DFT results

appearance of O⁺ from gaseous YOBr under electron impact (co-products: YBr + 2 e⁻) by CCSD(T)//ωB97X-D3(BJ) (remark: not checked against measurements) => thermochemical threshold at 0 K 20.10 eV
CF2CF2CFO⁻ formation by electron attachment to gas-phase C2F5COF with loss of a neutral fluorine atom, parent molecule: pentafluoropropionyl fluoride by PBE0-D3(BJ)//ωB97X-D3(BJ) (remark: not checked against measurements) => thermochemical threshold at 0 K 3.10 eV